DFT results

Task: estimate the r²SCAN+rVV10 result for La2Bi [I4/mmm].
Answer: formation energy -0.93 eV atom⁻¹

Task: estimate the r²SCAN+rVV10 result for the (010) surface of Cs3RbTe3S3 [No. 1].
Answer: surface energy 0.27 J m-2

Task: estimate the DFT (PBEsol) result for NaBaMgGaSe4 [No. 82].
Answer: volume 26.6 Å^3/atom

Task: estimate the r²SCAN+rVV10 result for Ag2MgSiTe4 [I-42m].
Answer: calculated density 5.25 g cm⁻³, decomposition energy ΔEd (compound minus competing phases) 30 meV per atom and cohesive energy Ec 3.17 eV atom⁻¹

Task: estimate the DFT (PBEsol) result for Ta2O3N [No. 224].
Answer: maximum atomic magnetic moment μ_max 0.23 μB, saturation magnetization 0.17 T, magnitude of the spin polarisation of the Fermi-level density of states 74 % and ferromagnetic stabilization energy relative to the lowest competing magnetic order 11 meV per magnetic atom

Task: estimate the hybrid DFT (HSE06) result for LiGaGe2N4 [No. 82].
Answer: computed bandgap energy 3.81 eV

Q: What does r²SCAN+rVV10 give for In3Sn [No. 221]?
A: The transport spin polarization (negative if minority spins dominate) is 0.00 %, the rms Fermi velocity is 14.41 10⁵ m/s, the smallest unscreened plasma frequency for any polarisation direction is 9.99 eV, the product of bulk resistivity and electron mean free path is 7.5 10⁻¹⁶ Ω m², the ρ0λ along the optimal transport axis is 7.5 10⁻¹⁶ Ω m² and the resistivity times electron mean free path along the axis where the product is largest is 7.5 10⁻¹⁶ Ω m².

Task: estimate the r²SCAN+rVV10 result for In3Te2Se2 [No. 12].
Answer: calculated density 6.44 g cm⁻³, decomposition energy ΔEd (compound minus competing phases) 35 meV per atom, cohesive energy Ec 3.12 eV atom⁻¹ and N(EF) 0.21 per eV per atom

Q: What does DFT (PBEsol) give for Ba3Al6Si2O16 [No. 5]?
A: The computed bandgap energy is 4.28 eV.

Task: estimate the r²SCAN, harmonic result for Lu2Ta3N4 [No. 194].
Answer: max. phonon freq. (r2SCAN) 654 cm-1, lowest wavenumber of the cell-doubling phonons calculated with r2SCAN (negative if imaginary) 12 cm-1 and upper bound of the lowest-frequency phonon gap divided by its lower bound (r²SCAN calculation, 1 without a gap) 1.76

Task: estimate the linear response in r²SCAN result for CoNiSiP [Pmc21] (spin-orbit: if heavy).
Answer: total EPC strength 0.27

Task: estimate the hybrid DFT (HSE06) result for Cu12Ti4SiO16 [I23].
Answer: volume 19.6 Å^3/atom